Calculations on zirconium molybdenum nitride (Zr2MoN4) (C2/m) with the learned potential PET-MAD, at its own relaxed structure and not DFT's yield a volume in a learned potential, at its own relaxed structure of 12.23 Å³ per atom, a formation energy in a learned potential, at its own relaxed structures of -1.343 eV per atom and an energy above rivals in a learned potential, at its own relaxed structures of 50 meV per atom.